Computed values

AlBNP in P3m1, -2% strain applied along the [11̄00] axis
functional: DFT-PBEsol
min. optical phonon freq. at Γ (imag. as negative): 176.6 cm⁻¹
isotropic average of the lattice thermal conductivity tensor at room temperature: 206.9 W m⁻¹ K⁻¹
κ_L perpendicular to c at room temperature: 247.2 W m⁻¹ K⁻¹
κ_L,c(300 K): 126.5 W m⁻¹ K⁻¹
κ_l,avg (300 K, no isotope scattering): 211.7 W m⁻¹ K⁻¹

Sn₅GeSi₃C₃ in Cm
functional: MACE-MPA-0 (machine-learned potential)
mean atomic volume: 20.5 Å³/atom

hafnium aluminum silicide (Hf₂AlSi₂) in Immm, (010) plane strained biaxially by +1.6%, remaining dimensions unchanged
functional: DFT-r2SCAN
min. optical phonon freq. at Γ (imag. as negative): 89.48 cm⁻¹

AcBr₂I in Cmcm, +3% strain applied along the [010] axis
functional: PBE0
calculated band gap E_g: 4.46 eV